1. Ag2GeTe2Se (Cmc21), (110) surface, ending in GeTeSe over Ag, from the bulk band edges: r2SCAN+rVV10 CBM depth below vacuum 5.00 eV
2. hexagonal lanthanum oxide (No. 164), Al diffusing interstitially, +3 charge state: r2SCAN meta-GGA (remark: The lowest form distorts the whole of the smaller supercell, so paths through it had only the larger one's lighter search; The lowest form's or the saddle's largest moves, in the smaller cell and then in HSE06, add up to over 0.8 Å, so HSE06's value is less sure) Em in the (0 0 1) plane 1.31 eV, upper bound on the 3D migration barrier 2.86 eV
3. Ir3 Si4 (No. 62), neutral vacancy on the Si sublattice (VSi), Wyckoff 4c, x = 0.45, y = 0.25, z = 0.97, silicon-rich: r2SCAN meta-GGA energy of formation with atoms fixed at their unrelaxed positions 3.04 eV, total moment difference (final − initial) 0.0 μB
4. B2 Ca1 O6 Si1 (No. 148), Si antisite on the B site (SiB): r2SCAN with HSE06 band edges zero-phonon line for hole capture in charge state -1 5.67 eV, relaxation energy for hole capture in charge state -1 1.61 eV, mean energy of the phonons coupled to hole capture by a centre of charge -1 83 meV, Huang–Rhys factor (lower bound) for hole capture in the -1 charge state 19.4, classical barrier height Eb for nonradiative h⁺ capture at q = -1 2.58 eV, luminescence peak if a centre of charge -1 captures a hole radiatively 4.07 eV
5. Cr1 Pt2 Se6 (No. 12): r2SCAN+rVV10 N(EF) with SOC 0.36 per eV per atom
6. Cu1 Sb3 Zr2(100) surface (No. 115), a half-occupied layer of ZrSb2 termination above ZrCuSb: r2SCAN meta-GGA work function φ 4.40 eV
7. PtAsP (P213), (210) surface, ending in P over P and 2 Pt: r2SCAN meta-GGA work function φ 5.11 eV
8. rutile tin dioxide, oxygen divacancy (VO–VO): PBE0 E_bind for (V_{O}-V_{O})²⁺ formed from V_{O}¹⁺ + V_{O}¹⁺ (positive means attraction) 1.63 eV
9. BaGa2As2 (P21/c), Ga vacancy, site 4e at 0.44 0.01 0.76: HSE06 hybrid DFT (1−/3−) CTL above the VBM 1.10 eV, (1−/3−) CTL below the CBM 0.63 eV
10. Ca2 Hf1 O4 (No. 55), substitutional F impurity at the O site (FO), Wyckoff site 4h, x = 0.14, y = 0.81, z = 0.5, growth conditions giving the lowest defect formation energy: r2SCAN with HSE06 band edges (remark: further charges may be stable) formation energy in the +1 charge state with the Fermi level at the valence band maximum -3.79 eV
11. Ga2 Se2 Te1 (No. 109), native Te interstitial (Te_{i}): r2SCAN+rVV10 with HSE06 band edges (remark: further charges may be stable) emission FWHM at room temperature for electron capture in charge state +2 0.47 eV
12. C16H12CoN8 (No. 2): r2SCAN+rVV10 energy of exfoliation 13.7 meV Å⁻², E_exfoliation 24 meV per atom, IE (monolayer) 4.86 eV, monolayer electron affinity 3.32 eV
13. As1 S2 Sb2 (No. 12), substitutional Se impurity at the S site (SeS), 4i site, fractional coordinates 0.2, 0, 0.74, growth regime where this defect forms most readily: r2SCAN+rVV10 with HSE06 band edges formation energy (EF = Eg/2) 0.00 eV
14. SrSn4 (Cmcm), (010) surface, ending in half a plane of Sn over Sn: r2SCAN meta-GGA surface energy γ 0.45 J/m^2
15. Cd1 H1 K2 S4 Sb1(011) surface (No. 2), K termination above SH and S, from the bulk band edges: r2SCAN+rVV10 VBM depth below vacuum 4.51 eV
16. In2 Ir1 Sr1(010) surface (No. 63), Sr termination above 2 In: r2SCAN meta-GGA outward shift δz of outer Sr atoms with respect to mid-slab -0.15 angstrom
17. Bi1 O3 Y1(010) surface (No. 62), a half-occupied layer of BiO termination above O: r2SCAN meta-GGA surface energy γ 0.80 J/m^2
18. low quartz (silica), Mg–H defect pair (Mg_{Si}–H_{i}): r2SCAN meta-GGA (remark: the host may rearrange around Mg_Si–H_i(+2); the host may rearrange around Mg_Si(+1); a lower state of Mg_Si(+1) may be missing) E_bind for (Mg_{Si}-H_{i})²⁺ formed from Mg_{Si}¹⁺ + H_{i}¹⁺ (positive means attraction) 0.97 eV
19. BaTe2 (barium ditelluride) (No. 140), Ba vacancy migration, ion charge: 2, path: the easiest that leads in all three directions: r2SCAN+rVV10 on a learned potential's paths energy barrier for 3D migration 1.23 eV
20. Rb2Li14Pb3O14 (Immm), Rb vacancy, in the growth that favours it most: r2SCAN with HSE06 band edges (remark: further charges may be stable) formation energy in the 0 charge state with the Fermi level at the valence band maximum 1.57 eV, formation energy in the -1 charge state with the Fermi level at the valence band maximum 2.52 eV
21. A15 niobium-tin(100) surface (No. 223), a half-occupied layer of Nb termination above Nb2Sn: r2SCAN meta-GGA work function φ 3.87 eV
22. corundum (alumina), substitutional Si impurity at the Al site (SiAl): r2SCAN meta-GGA (remark: some electrons of Si_Al(-2) may be the host's own) (1−/2−) CTL above the VBM 6.89 eV
23. Cr2 O8 Pb1 Rb2(11-20) surface (No. 166), 2 O termination above Rb2PbCr2O4, from the bulk band edges: r2SCAN meta-GGA VBM depth below vacuum 7.07 eV
24. Dy2 S5 Zr1(110) surface (No. 62), S termination above 2 S, from the bulk band edges: HSE06 hybrid DFT (remark: 4f levels left out) CBM depth below vacuum 4.14 eV
25. Ag1 Ga1 Mg2 S4 (No. 121), neutral vacancy on the Ga sublattice (VGa), μ_Ga at the Ga-rich limit: r2SCAN meta-GGA energy of formation with atoms fixed at their unrelaxed positions 6.27 eV, total moment difference (final − initial) 1 μB
26. Au2 Mg1 Sc1 Zn2(10-10) surface (No. 164), a half-occupied layer of AuZn termination above ScMg: r2SCAN meta-GGA work function φ 4.30 eV
27. Cd2 Hg1 Mg1 Se4 (No. 121), substitutional Al impurity at the Mg site (AlMg), defect formation energy minimized over growth conditions: r2SCAN+rVV10 with HSE06 band edges formation energy in the +1 charge state with the Fermi level at the valence band maximum -1.15 eV, formation energy in the 0 charge state with the Fermi level at the valence band maximum 0.44 eV
28. 2H-gallium phosphide, Ga antisite on the P site (GaP): HSE06 hybrid DFT (1+/0) CTL above the VBM 0.32 eV, donor ionization energy (1+/0) 1.85 eV, acceptor ionization energy (0/1−) 0.75 eV, (0/1−) CTL below the CBM 1.42 eV, (1−/2−) CTL above the VBM 1.23 eV, (1−/2−) CTL below the CBM 0.94 eV
29. SrSi7N10 (Pc), Si vacancy, site 2a at 0.84 0.4 0.59: r2SCAN with HSE06 band edges no-phonon line energy for electron trapping by the defect in charge state -3 2.00 eV, Franck–Condon relaxation energy on electron trapping by the -3 charge state 0.84 eV, mean phonon energy ħω for electron capture at q = -3 74 meV, classical electron capture barrier ΔEb (initial charge -3) 0.40 eV, PL band maximum ħω_max for radiative capture of a CBM electron in charge state -3 1.16 eV, emission FWHM at room temperature for electron capture in charge state -3 0.62 eV
30. 2H-tungsten diselenide, Re–vacancy defect pair (ReW–VW): HSE06 hybrid DFT (remark: the donor level of Re_W is probably too deep) E_bind for (Re_{W}-V_{W})⁰ formed from Re_{W}¹⁺ + V_{W}¹⁻ (positive means attraction) 0.60 eV, E_bind for (Re_{W}-V_{W})¹⁻ formed from Re_{W}¹⁺ + V_{W}²⁻ (positive means attraction) 1.03 eV, E_bind for (Re_{W}-V_{W})²⁻ formed from Re_{W}⁰ + V_{W}²⁻ (positive means attraction) 1.13 eV
31. C11H10Cl2CuIN2S2(1-10) surface (No. 2), H termination above HI, from the bulk band edges: r2SCAN+rVV10 CBM depth below vacuum 2.65 eV
32. As1 O5 Sb1 (No. 19), substitutional W impurity at the Sb site (WSb): r2SCAN with HSE06 band edges (remark: further charges may be stable) N_unpaired (q = +1) 0.00, N_unpaired (q = 0) 1